| Formula | Symmetry | Functional | EFG V_zz (Ca) [×10²¹ V/m²] | EFG asymmetry (Ca) | Ca quadrupolar coupling magnitude [MHz] | Frequency of the uppermost Ca NQR line [MHz] |
|---|---|---|---|---|---|---|
| ordered Sr0.75Ca0.25O | Cmmm | DFT-r2SCAN | 0.57 | 0.42 | 0.560 | 0.118 |